DFT results

PET-OMAD-S (machine-learned potential) run on In4As3Sb (#160) finished: lowest optical-branch frequency at the BZ center (negative for an imaginary mode) = 29.11 cm⁻¹
HSE06 run on HfPt3Zr4N2 (#69) finished: lowest optical-branch frequency at the BZ center (negative for an imaginary mode) = -326.7 cm⁻¹